Q: What does GGA-PBEsol give for Mn3Ir [P63/mmc] (+1.6% biaxial strain in the (11-20) plane, other dimensions held)?
A: The calculated band gap E$_{g}$ is 0.00 eV.
As measured, unstrained Mn3Ir (L12 (AuCu3 type), Pm-3m) has a band gap of 0 eV (metallic, no gap).

Task: estimate the PBE0@PBE result for w-boron nitride [P6$_{3}$mc].
Answer: calculated band gap E$_{g}$ 7.24 eV
When BN (hexagonal, P63/mmc) is measured, the band gap is 6.4 eV (approximate).

Q: What does DFT-LDA give for SnNCl [P3m1] (-1% uniaxial strain along [1-100])?
A: The calculated band gap E$_{g}$ is 0.71 eV.

Task: estimate the HSE06@PBE result for Sn$_{3}$ZnO$_{4}$ [Pmm2] (-1.5% (001) biaxial strain).
Answer: calculated band gap E$_{g}$ 0.73 eV

Q: What does revPBE give for Sr$_{2}$ZrSnO$_{6}$ [Amm2]?
A: The calculated band gap E$_{g}$ is 2.42 eV.

Q: What does GGA-PBE give for Pb$_{2}$LaTaO$_{6}$ [Pmm2]?
A: The calculated band gap E$_{g}$ is 1.87 eV.

Task: estimate the PW91 result for IrPtGeSi [Pm] (+3.6% biaxial strain in the (001) plane).
Answer: calculated band gap E$_{g}$ 0.00 eV

Q: What does r²SCAN give for WTi$_{3}$Te$_{8}$ [P$\bar{6}$m2]?
A: The calculated band gap E$_{g}$ is 0.00 eV.